Simulation summary

vdW-DF2 run on cesium hexafluorotitanate(IV) in Fm3̄m, cubic finished: lowest photon energy hν with α ≥ 10 μm⁻¹ = 4.858 eV, reflectance R at λ = 589 nm = 5.860 %, optical constant n at 589 nm = 1.639, extinction coefficient k at 589 nm = 0.000, optical constant n at 193 nm = 1.548, extinction coefficient k at 193 nm = 0.009
DSH run on rubidium iodate in Pmn2₁, orthorhombic finished: lowest photon energy hν with α ≥ 10 μm⁻¹ = 4.977 eV, reflectance R at λ = 589 nm = 10.45 %, optical constant n at 589 nm = 1.955, extinction coefficient k at 589 nm = 0.000, optical constant n at 193 nm = 2.155, extinction coefficient k at 193 nm = 0.843
HSE06 run on CaMg₂NAs in P4/mmm, tetragonal finished: lowest photon energy hν with α ≥ 10 μm⁻¹ = 2.287 eV, reflectance R at λ = 589 nm = 28.35 %, optical constant n at 589 nm = 3.232, extinction coefficient k at 589 nm = 0.364, optical constant n at 193 nm = 1.601, extinction coefficient k at 193 nm = 2.186
TASK run on Na₂OsZnC₆N₆ in Fm3̄m, cubic finished: lowest photon energy hν with α ≥ 10 μm⁻¹ = 5.392 eV, reflectance R at λ = 589 nm = 7.198 %, optical constant n at 589 nm = 1.733, extinction coefficient k at 589 nm = 0.000, optical constant n at 193 nm = 1.907, extinction coefficient k at 193 nm = 1.169